r²SCAN+rVV10 predicts that tetragonal Sr3As2O (P4/mbm, No. 127) has a V/N of 23.9 Å³ per atom.